Task: estimate the an optimally tuned hybrid (PBE-based) result for Sr2MgTeO6 (space group C2/m).
Answer: optimally tuned αSR 27.8 % and Wannier spread Ω of the orbital used for tuning 1.43 Å²

Q: What does an optimally tuned hybrid (PBE-based) give for Rb2CuTaS4 (space group C2)?
A: The optimally tuned αSR is 28.0 % and the Wannier spread Ω of the orbital used for tuning is 2.29 Å².

Q: What does an optimally tuned hybrid (PBE-based) give for TlSc(SO4)2 (space group P-3m1)?
A: The optimally tuned αSR is 34.9 % and the Wannier spread Ω of the orbital used for tuning is 1.65 Å².

Q: What does an optimally tuned hybrid (PBE-based) give for CdSeO4·H2O (space group P21/c)?
A: The optimally tuned αSR is 29.8 % and the Wannier spread Ω of the orbital used for tuning is 0.86 Å².

Q: What does an optimally tuned hybrid (PBE-based) give for Sr(HSO4)2·H2O (space group C2)?
A: The optimally tuned αSR is 38.0 % and the Wannier spread Ω of the orbital used for tuning is 1.64 Å².

Q: What does an optimally tuned hybrid (PBE-based) give for Tl2GeS3 (space group P-1)?
A: The optimally tuned αSR is 24.7 % and the Wannier spread Ω of the orbital used for tuning is 2.52 Å².

Task: estimate the an optimally tuned hybrid (PBE-based) result for orpiment (As2S3) (space group P21/c).
Answer: optimally tuned αSR 23.6 % and Wannier spread Ω of the orbital used for tuning 2.30 Å²

Task: estimate the an optimally tuned hybrid (PBE-based) result for Li2SrGeO4 (space group I-42m).
Answer: optimally tuned αSR 30.0 % and Wannier spread Ω of the orbital used for tuning 1.09 Å²

Q: What does an optimally tuned hybrid (PBE-based) give for CsAlI4 (space group I-4)?
A: The optimally tuned αSR is 47.1 % and the Wannier spread Ω of the orbital used for tuning is 2.44 Å².

Q: What does an optimally tuned hybrid (PBE-based) give for zavaritskite (BiOF) (space group P4/nmm)?
A: The optimally tuned αSR is 18.6 % and the Wannier spread Ω of the orbital used for tuning is 2.35 Å².

Task: estimate the an optimally tuned hybrid (PBE-based) result for LiYTe2 (space group Fd-3m).
Answer: optimally tuned αSR 38.0 % and Wannier spread Ω of the orbital used for tuning 3.22 Å²

Q: What does an optimally tuned hybrid (PBE-based) give for RbYMg2Se4 (space group R-3m)?
A: The optimally tuned αSR is 45.3 % and the Wannier spread Ω of the orbital used for tuning is 2.38 Å².

Q: What does an optimally tuned hybrid (PBE-based) give for Ba2InSbO6 (space group Fm-3m)?
A: The optimally tuned αSR is 24.7 % and the Wannier spread Ω of the orbital used for tuning is 1.26 Å².

Task: estimate the an optimally tuned hybrid (PBE-based) result for YSiF7 (space group P21).
Answer: optimally tuned αSR 43.7 % and Wannier spread Ω of the orbital used for tuning 0.66 Å²

Task: estimate the an optimally tuned hybrid (PBE-based) result for vacancy-ordered double perovskite Rb2PdCl6 (space group Fm-3m).
Answer: optimally tuned αSR 36.5 % and Wannier spread Ω of the orbital used for tuning 2.95 Å²

Q: What does an optimally tuned hybrid (PBE-based) give for CsBiOF2 (space group Pnma)?
A: The optimally tuned αSR is 19.8 % and the Wannier spread Ω of the orbital used for tuning is 1.79 Å².

Q: What does an optimally tuned hybrid (PBE-based) give for Rb2SrGe4 (space group R3m)?
A: The optimally tuned αSR is 24.7 % and the Wannier spread Ω of the orbital used for tuning is 5.60 Å².

Q: What does an optimally tuned hybrid (PBE-based) give for chalcopyrite MgSiAs2 (space group I-42d)?
A: The optimally tuned αSR is 28.8 % and the Wannier spread Ω of the orbital used for tuning is 3.28 Å².

Task: estimate the an optimally tuned hybrid (PBE-based) result for BiSb3O8 (space group C2).
Answer: optimally tuned αSR 23.9 % and Wannier spread Ω of the orbital used for tuning 0.93 Å²

Task: estimate the an optimally tuned hybrid (PBE-based) result for Cs2AgBiI6 (space group P-3m1).
Answer: optimally tuned αSR 39.2 % and Wannier spread Ω of the orbital used for tuning 2.50 Å²

Q: What does an optimally tuned hybrid (PBE-based) give for K2LiSb (space group Cmcm)?
A: The optimally tuned αSR is 42.5 % and the Wannier spread Ω of the orbital used for tuning is 4.14 Å².

Q: What does an optimally tuned hybrid (PBE-based) give for tetragonal BiOI (space group P4/nmm)?
A: The optimally tuned αSR is 33.4 % and the Wannier spread Ω of the orbital used for tuning is 3.42 Å².

Task: estimate the an optimally tuned hybrid (PBE-based) result for RbBF4 (space group P4/n).
Answer: optimally tuned αSR 48.6 % and Wannier spread Ω of the orbital used for tuning 1.23 Å²

Task: estimate the an optimally tuned hybrid (PBE-based) result for Ba2CuO2Cl (space group R3m).
Answer: optimally tuned αSR 28.8 % and Wannier spread Ω of the orbital used for tuning 1.33 Å²